crystal & space group & system & method & result & experimental value \\
\hline
zinc-blende AlP & F-43m & - & GW (G₀W₀@PBE) & calculated direct gap Eg,dir 4.205 eV & smallest direct gap = 3.63 eV (zincblende, 4 K, optical) \\
BaAlGeH & P3m1 & (0001) plane strained biaxially by -2% & PBEsol & polycrystalline shear modulus in the Voigt-Reuss-Hill approximation 41.24 GPa; polycrystalline Young's modulus (Hill) 100.0 GPa; c11 143.6 GPa; c12 40.23 GPa; c13 29.65 GPa & - \\
Li2CaPbO4 & I-42m & - & PBEsol & theoretical density 5.516 g/cm3; mean distance to the closest neighbouring atom 2.035 Å; cell length a 5.328 Å; c-axis lattice parameter 6.896 Å; mean distance between the lead site and the 4 closest atoms 2.079 Å & - \\
GaBAsSb & R3m & - & LDA & mean atomic volume 20 Å³/atom & - \\